| Compound | System | Method | Remark | Result |
|---|---|---|---|---|
| Mo in place of one Al atom in the top plane of the Al/Ru-terminated RuAl(110) surface | - | r2SCAN+rVV10 on rescaled rev-vdW-DF2 geometries | the same calculation in rev-vdW-DF2 missed its lab check on pure metals; the slab may have a lower magnetic state | substitution energy E$_{sub}$ (Mo on the Al site, elemental solid reference states) 1.13 eV; energy of the impurity at this site relative to the same kind of site 4.2 Å deep (negative means more stable here) 0.57 eV |
| substitutional In on the Ti site 1.0 Å below the Si-terminated C49-TiSi$_{2}$(021) surface | a < c < b, off-site In after relaxation | r2SCAN+rVV10 on rescaled rev-vdW-DF2 geometries | the same calculation in rev-vdW-DF2 missed its lab check on pure metals; the real surface would probably be partly covered by its own adatoms | ΔE for host + InH$_{3}$(g) → host with In in place of one Ti + 3/2 H$_{2}$(g) + Ti(s) 0.27 eV |